Q: What does r²SCAN with HSE06 band edges give for a Mn_i center in PZT 50/50 (Pb2ZrTiO6) in R3m (under the most favourable growth conditions for the dopant, Δμ_Mn = -1.7 eV relative to the elemental phase) (remark: a lower state may be missing; not checked against measurements)?
A: The defect formation energy at the valence band maximum (q = -1) is 8.16 eV and the formation energy (E_F = E_g/2) is 0.82 eV.

Q: What does r²SCAN with HSE06 band edges give for Ba on Si's site in ZrSiO4 in I41/amd (in the growth that favours it most, with chemical potentials relative to the elements of -5.82 eV for Ba and -7.11 eV for Si) (remark: not converged with the cell's size; an unsure finite-size correction; not checked against measurements)?
A: The defect formation energy at the valence band maximum (q = +4) is 5.33 eV.

Q: What does r²SCAN+rVV10 with HSE06 band edges give for a Ni_i center in rhombohedral bismuth(III) telluride (under the most favourable growth conditions for the dopant, Δμ_Ni = -0.04 eV relative to the elemental phase) (remark: a lower state may be missing; the defect may not keep this charge in a larger cell; not checked against measurements)?
A: The defect formation energy at the valence band maximum (q = -1) is 2.20 eV and the defect formation energy at the valence band maximum (q = -2) is 3.47 eV.

Q: What does r²SCAN with HSE06 band edges give for a Li_Ga center in Ga3AlP4 in P-43m (ordered alloy, under the most favorable growth conditions for the defect, Δμ_Li = -1.19 eV and Δμ_Ga = -0.94 eV relative to the elemental phases) (remark: not checked against measurements)?
A: The defect formation energy at the valence band maximum (q = -1) is 2.98 eV, the defect formation energy at the valence band maximum (q = -2) is 3.74 eV and the formation energy (E_F = E_g/2) is 1.45 eV.

Task: estimate the r²SCAN+rVV10 with HSE06 band edges result for a C_W center in 2H-tungsten diselenide (under the most favourable growth conditions for the dopant, Δμ_C = 0 eV and Δμ_W = -1.83 eV relative to the elemental phases) (remark: the defect may not keep this charge in a larger cell; not checked against measurements).
Answer: defect formation energy at the valence band maximum (q = +2) 5.40 eV

Q: What does r²SCAN+rVV10 with HSE06 band edges give for Sn on Se's site in rock-salt PbSe in Fm-3m (in the growth that favours it most, with chemical potentials relative to the elements of 0 eV for Sn and -1.33 eV for Se) (remark: not checked against measurements)?
A: The defect formation energy at the valence band maximum (q = +4) is 0.64 eV, the defect formation energy at the valence band maximum (q = +2) is 1.57 eV, the defect formation energy at the valence band maximum (q = +1) is 1.84 eV and the defect formation energy at the valence band maximum (q = 0) is 1.74 eV.

Task: estimate the r²SCAN with HSE06 band edges result for an In_Al center in rhombohedral lanthanum aluminum oxide (under the most favourable growth conditions for the dopant, Δμ_In = -0.02 eV and Δμ_Al = -4.11 eV relative to the elemental phases) (remark: not checked against measurements).
Answer: defect formation energy at the valence band maximum (q = 0) 1.45 eV and formation energy (E_F = E_g/2) 1.45 eV

Q: What does r²SCAN+rVV10 with HSE06 band edges give for a B_Ga center in GaAlSb2 in P-4m2 (ordered alloy, under the most favorable growth conditions for the defect, Δμ_B = 0 eV and Δμ_Ga = -0.41 eV relative to the elemental phases) (remark: not checked against measurements)?
A: The defect formation energy at the valence band maximum (q = 0) is 1.48 eV and the formation energy (E_F = E_g/2) is 1.48 eV.

Q: What does r²SCAN+rVV10 with HSE06 band edges give for a Bi_S center in hexagonal cadmium(II) sulfide (under the most favourable growth conditions for the dopant, Δμ_Bi = 0 eV and Δμ_S = -1.57 eV relative to the elemental phases) (remark: an unsure finite-size correction; not checked against measurements)?
A: The defect formation energy at the valence band maximum (q = +3) is -0.19 eV.

Task: estimate the r²SCAN with HSE06 band edges result for a F_i center in MgZnO2 in Pmc2_1 (ordered phase of the alloy, optimal growth conditions for incorporation, F chemical potential -3.34 eV relative to its elemental reference) (remark: a lower state may be missing; the host itself is unstable; the chemical potentials are unsure; not checked against measurements).
Answer: defect formation energy at the valence band maximum (q = -1) 4.39 eV and formation energy (E_F = E_g/2) 2.46 eV

Task: estimate the r²SCAN+rVV10 with HSE06 band edges result for Ca on Pb's site in galena (PbS) in Fm-3m (in the growth that favours it most, with chemical potentials relative to the elements of -3.61 eV for Ca and 0 eV for Pb) (remark: not checked against measurements).
Answer: defect formation energy at the valence band maximum (q = 0) 0.12 eV and formation energy (E_F = E_g/2) 0.12 eV

Q: What does r²SCAN with HSE06 band edges give for an Er_Sr center in cubic perovskite strontium titanium oxide (under the most favourable growth conditions for the dopant, Δμ_Er = -2.54 eV and Δμ_Sr = -2.13 eV relative to the elemental phases) (remark: the guest's 4f shell is frozen; not checked against measurements)?
A: The defect formation energy at the valence band maximum (q = +1) is -2.95 eV and the formation energy (E_F = E_g/2) is -1.28 eV.